When the recoil ejection of GeH2 from the surface of Si0.5Ge0.5(100)-(2×1):H surface (initially one H per dimer atom) with HF added at a coverage of 1.6 nm⁻² (kick along the outward normal to the group GeH2 as a whole, which has 1 Ge-Ge and 1 Ge-Si bonds to the surface and whose Ge lies 1.34 Å below the highest atom, 1.22 nm² cell at 0 K) is calculated with HSE06 on r2SCAN geometries (remark: not checked against measurements), the unrelaxed removal energy of neutral GeH2 (all atoms fixed) is 4.31 eV. We ran HSE06 on r2SCAN geometries on the recoil ejection of Cl from the surface of (101)-oriented α-cristobalite SiO2 with surface chlorine at an areal density of 4.9 × 10¹⁴ cm⁻² (topmost Cl, bonded to 1 surface Si atom, initial velocity along the outward normal, 1.63 nm² supercell, T = 0 K) (remark: not checked against measurements) and found that its frozen-geometry removal energy E_rem of neutral Cl is 5.00 eV. We ran r2SCAN+rVV10 on r2SCAN geometries on the recoil ejection of SiHF from the surface of Si(100)-(2×1):H surface (initially one H per dimer atom) with HF added at a coverage of 0.8 nm⁻² (SiHF with 2 Si-Si bonds to the surface given a translational kick straight out along the normal, its Si starting 1.34 Å under the highest atom, in a 1.18 nm² cell at 0 K) (remark: the same calculation in r2SCAN missed its lab check on differences between elements' cohesive energies) and found that its unrelaxed removal energy of neutral SiHF (all atoms fixed) is 4.67 eV. We ran PBEsol on r2SCAN geometries on the recoil ejection of Cl from the surface of pristine TiN(100) after an uptake of 2.8 Cl atoms nm⁻² (topmost Cl, bonded to 1 surface Ti atom, initial velocity along the outward normal, 0.71 nm² supercell, T = 0 K) (remark: not checked against measurements) and found that its frozen-geometry removal energy E_rem of neutral Cl is 4.39 eV.